First-principles data

In0.25Al0.1875Ga0.5625P/AlGaAs (Al fraction 0.5) heterostructure, strained to GaAs (001) / HSE06 with spin–orbit coupling / CBO (second layer − the first layer): 0.182 eV / VBO (first layer − the second layer): -0.214 eV / calculated band gap of the first layer: 1.988 eV / calculated band gap of the second layer: 1.956 eV
β-(Al0.375Ga0.625)2O3/β-Al0.5In0.25Ga1.25O3 heterostructure, strained to β-Ga2O3 (001) / a dielectric-dependent hybrid with spin–orbit coupling / CBO (second layer − the first layer): -0.452 eV / calculated band gap of the first layer: 5.714 eV / calculated band gap of the second layer: 5.159 eV
InAlAs (In fraction 0.9375)/InGaAs (In fraction 0.75) heterostructure, strained to GaSb (001) / HSE06 with spin–orbit coupling / CBO (second layer − the first layer): -0.079 eV / VBO (first layer − the second layer): -0.086 eV / calculated band gap of the first layer: 0.359 eV / calculated band gap of the second layer: 0.194 eV
InGaAs (In fraction 0.625)/InPSb (Sb fraction 0.25) heterostructure, strained to In0.625Ga0.375As (001) / HSE06 with spin–orbit coupling / CBO (second layer − the first layer): 0.321 eV / VBO (first layer − the second layer): -0.131 eV / calculated band gap of the first layer: 0.520 eV / calculated band gap of the second layer: 0.710 eV
CdTe/HgCdTe (Hg fraction 0.375) heterostructure, strained to CdTe (001) / HSE06 with spin–orbit coupling / CBO (second layer − the first layer): -0.467 eV / VBO (first layer − the second layer): -0.197 eV / calculated band gap of the first layer: 1.266 eV / calculated band gap of the second layer: 0.603 eV
InSb/InGaSb (In fraction 0.6875) heterostructure, strained to InSb (001) / HSE06 with spin–orbit coupling (remark: a layer has next to no gap) / CBO (second layer − the first layer): -0.114 eV / VBO (first layer − the second layer): -0.092 eV / calculated band gap of the first layer: 0.077 eV / calculated band gap of the second layer: -0.128 eV
InAlN (In fraction 0.125)/AlN heterostructure, strained to Al0.375Ga0.625N (0001) / HSE06 with spin–orbit coupling / CBO (second layer − the first layer): 0.814 eV / calculated band gap of the first layer: 4.406 eV / calculated band gap of the second layer: 5.286 eV
In0.8125Ga0.1875Sb/InAs0.0625Sb0.9375 on InSb(110) / HSE06 with spin–orbit coupling (remark: a layer has next to no gap) / CBO (second layer − the first layer): -0.021 eV / VBO (first layer − the second layer): 0.047 eV / calculated band gap of the first layer: -0.073 eV / calculated band gap of the second layer: -0.047 eV